The (10-10) face of Zr3CoNi2Al3 (P-62m) (d_slab = 5.9 Å) was studied in HSE06 (remark: doubtful: it includes the strain energy of another functional's geometry), where its surface energy per unit area equals 2.20 J/m2. Within PBEsol, the (100) face of ordered Ta0.125Nb0.875 (I4/mmm) (d_slab = 4.6 Å) is found to have a surface energy per unit area of 2.38 J/m2. Within WC, the (11-20) face of Ba2NiZn (R3m) (d_slab = 8.7 Å) is found to have a surface energy per unit area of 0.85 J/m2. Within PBEsol, the (101) face of SrHF (P4/nmm) (d_slab = 13.3 Å) is found to have a surface energy per unit area of 0.36 J/m2. Within MS-PBEl, the (110) face of ZrNbMn2 (Fm-3m) (d_slab = 6.5 Å) (remark: doubtful: it includes the strain energy of another functional's geometry) is found to have a surface energy per unit area of 2.25 J/m2. The (110) face of Sr3Pd2As3 (Cmcm) (d_slab = 8.1 Å) was studied in PBEsol, where its surface energy per unit area equals 1.02 J/m2. The (010) face of Sc6ZnSe5 (C2/m) (d_slab = 17.2 Å) was studied in HSE06 (remark: doubtful: it includes the strain energy of another functional's geometry), where its surface energy per unit area equals 0.86 J/m2. Within PBEsol, the (110) face of Li8Pb3 (C2/m) (d_slab = 4.0 Å) is found to have a surface energy per unit area of 0.62 J/m2. The (100) face of trirutile Cr2WO6 (d_slab = 4.6 Å) was studied in r²SCAN (remark: not the ground state), where its surface energy per unit area equals 1.44 J/m2. Within GAM, the (010) face of Ti2TaRu3 (Cmmm) (d_slab = 6.5 Å) (remark: doubtful: it includes the strain energy of another functional's geometry) is found to have a surface energy per unit area of 2.77 J/m2. Within r²SCAN, the (001) face of Cs2CaF4 (I4/mmm) (d_slab = 14.7 Å) is found to have a surface energy per unit area of 0.16 J/m2. The (100) surface of SrZn2Ge2 (P4/nmm) (6.5 Å film) was studied in LDA (remark: doubtful: it includes the strain energy of another functional's geometry), where its surface energy per unit area equals 0.97 J/m2. The (100) face of TaNb8 (I4/mmm) (d_slab = 14.7 Å) was studied in LDA (remark: doubtful: it includes the strain energy of another functional's geometry), where its surface energy per unit area equals 2.76 J/m2. Within PBEsol, the (110) face of ordered Ba0.5Sr0.5Al (Cmcm) (d_slab = 4.4 Å) is found to have a surface energy per unit area of 0.64 J/m2. Within LDA, the (10-10) face of Al3AsSb2 (P6_3mc) (d_slab = 11.0 Å) is found to have a surface energy per unit area of 0.61 J/m2. The (11-20) face of BaSrPdAl (R3m) (d_slab = 8.8 Å) was studied in PBEsol, where its surface energy per unit area equals 0.61 J/m2. The (100) face of ScGeSe (P4/nmm) (d_slab = 5.5 Å) was studied in r2SCAN+rVV10, where its surface energy per unit area equals 1.39 J/m2. Within PET-MAD-S 1.6 (machine-learned potential), the (100) face of Ti3Al (I4/mmm) (d_slab = 3.9 Å) is found to have a surface energy per unit area of 1.90 J/m2. Within PET-MAD-S 1.6 (machine-learned potential), the (101) face of Nb5Ir4Rh (P4/mmm) (d_slab = 5.6 Å) is found to have a surface energy per unit area of 2.92 J/m2. Within SCAN, the (010) face of ordered PbS0.25Se0.75 (C2/m) (d_slab = 10.7 Å) (remark: doubtful: it includes the strain energy of another functional's geometry) is found to have a surface energy per unit area of 0.47 J/m2. Within PET-MAD-S 1.6 (machine-learned potential), the (100) face of BeCdSe2 (Pmn2_1) (d_slab = 5.8 Å) is found to have a surface energy per unit area of 0.39 J/m2. Within r²SCAN, the (110) surface of Nb3Au (P4/mmm) (4.8 Å film) is found to have a surface energy per unit area of 1.94 J/m2. The (010) face of Ti3Pt2NiGe3 (Imm2) (d_slab = 12.3 Å) was studied in r²SCAN, where its surface energy per unit area equals 2.08 J/m2. Within PET-OMAD-S (machine-learned potential), the (110) face of MgNb2Rh3 (P4/mmm) (d_slab = 8.3 Å) is found to have a surface energy per unit area of 2.06 J/m2. The (11-20) surface of Sr2NiGe (R3m) (10.5 Å film) was studied in TM (remark: doubtful: it includes the strain energy of another functional's geometry), where its surface energy per unit area equals 0.82 J/m2. The (11-20) face of Au2SnSb (R3m) (d_slab = 8.3 Å) was studied in MS-B86bl (remark: doubtful: it includes the strain energy of another functional's geometry), where its surface energy per unit area equals 0.37 J/m2. Within r²SCAN, the (10-10) surface of Nb3W2Mo4 (P-3m1) (15.5 Å film) is found to have a surface energy per unit area of 3.24 J/m2. The (100) surface of MgNb2S4 (Pnnm) (5.7 Å film) was studied in r2SCAN+SOC (remark: doubtful: it includes the strain energy of another functional's geometry), where its surface energy per unit area equals 1.21 J/m2. Within r²SCAN, the (100) face of UIr2Si2 (P4/nmm) (d_slab = 4.1 Å) (remark: not the ground state; doubtful) is found to have a surface energy per unit area of 1.77 J/m2. Within r²SCAN, the (010) face of Ba4Sr3Ca2 (C2/m) (d_slab = 13.3 Å) is found to have a surface energy per unit area of 0.37 J/m2. The (11-20) face of SrPdF6 (R-3m) (d_slab = 10.9 Å) was studied in r²SCAN, where its surface energy per unit area equals 0.26 J/m2. The (010) face of Mg4La2PtAg (Amm2) (d_slab = 6.6 Å) was studied in r2SCAN+SOC (remark: doubtful: it includes the strain energy of another functional's geometry), where its surface energy per unit area equals 0.97 J/m2.